## Sc2BiO (P4/nmm)
SevenNet-l3i5 (machine-learned potential) results
lowest optical-branch frequency at the BZ center (negative for an imaginary mode): 37.21 cm⁻¹

## TiZrTaSe6 (R3)
rVV10 results
lowest optical-branch frequency at the BZ center (negative for an imaginary mode): 61.16 cm⁻¹

## Pb2Sn4S3Se3 (P2/m)
DFT (PBEsol) results
lowest optical-branch frequency at the BZ center (negative for an imaginary mode): 30.17 cm⁻¹

## ScZr3Ru4 (R-3m)
MACE-MPA-0 (machine-learned potential) results
lowest optical-branch frequency at the BZ center (negative for an imaginary mode): 129.3 cm⁻¹

## CsRbSb2S4 (C2)
DFT (PBEsol) results
lowest optical-branch frequency at the BZ center (negative for an imaginary mode): 27.22 cm⁻¹

## InGa4As4Sb (Cm)
DFT (PBEsol) results
lowest optical-branch frequency at the BZ center (negative for an imaginary mode): 50.52 cm⁻¹

## Zr2TaSe6 (C2/m)
rVV10 results
lowest optical-branch frequency at the BZ center (negative for an imaginary mode): 53.75 cm⁻¹

## AuAsTe (Cm)
PET-OMAD-S (machine-learned potential) results
lowest optical-branch frequency at the BZ center (negative for an imaginary mode): 85.47 cm⁻¹

## FeCo2Al8 (Immm)
MACE-MPA-0 (machine-learned potential) results
remark: not the ground state
lowest optical-branch frequency at the BZ center (negative for an imaginary mode): 95.11 cm⁻¹

## MgHfNi2Bi2 (I-42d)
DFT (PBEsol) results
lowest optical-branch frequency at the BZ center (negative for an imaginary mode): 73.64 cm⁻¹

## Co3PtNi2 (C2/m)
DFT (PBEsol) results
lowest optical-branch frequency at the BZ center (negative for an imaginary mode): 114.9 cm⁻¹

## Ti2Ni2Al (P4/mbm)
EAM (force field) results
lowest optical-branch frequency at the BZ center (negative for an imaginary mode): -39.01 cm⁻¹

## ScIn2N3 (P3m1)
DFT (PBEsol) results
lowest optical-branch frequency at the BZ center (negative for an imaginary mode): 71.26 cm⁻¹

## Mg2Ir3Sb (P-3m1)
SevenNet-0 (machine-learned potential) results
lowest optical-branch frequency at the BZ center (negative for an imaginary mode): 62.90 cm⁻¹

## CuIn4 (P4/nbm)
DFT (PBEsol) results
lowest optical-branch frequency at the BZ center (negative for an imaginary mode): 43.83 cm⁻¹

## Sc5AsSe5 (C2/m)
DFT (PBEsol) results
lowest optical-branch frequency at the BZ center (negative for an imaginary mode): 77.73 cm⁻¹

## Ni2AlP (P2_1/c)
MACE-MPA-0 (machine-learned potential) results
lowest optical-branch frequency at the BZ center (negative for an imaginary mode): 119.0 cm⁻¹

## Cs2Ge3Te5 (C2/m)
DFT (PBEsol) results
lowest optical-branch frequency at the BZ center (negative for an imaginary mode): 21.58 cm⁻¹

## MgCo5Ga4 (P4/mmm)
MACE-MPA-0 (machine-learned potential) results
lowest optical-branch frequency at the BZ center (negative for an imaginary mode): 73.43 cm⁻¹

## CrMn2Co (P4/mmm)
DFT (PBEsol) results
remark: doubtful
lowest optical-branch frequency at the BZ center (negative for an imaginary mode): 184.1 cm⁻¹

## Ca2AgAuAs2 (P-6m2)
DFT (PBEsol) results
lowest optical-branch frequency at the BZ center (negative for an imaginary mode): -41.54 cm⁻¹

## Sc2FeC2 (C2/m)
SevenNet-l3i5 (machine-learned potential) results
lowest optical-branch frequency at the BZ center (negative for an imaginary mode): 106.8 cm⁻¹

## ZrAu2Al (P6_3/mmc)
PET-OMat-S (machine-learned potential) results
lowest optical-branch frequency at the BZ center (negative for an imaginary mode): 55.27 cm⁻¹

## Y4SiGeS2 (I-4m2)
MACE-MPA-0 (machine-learned potential) results
lowest optical-branch frequency at the BZ center (negative for an imaginary mode): 87.29 cm⁻¹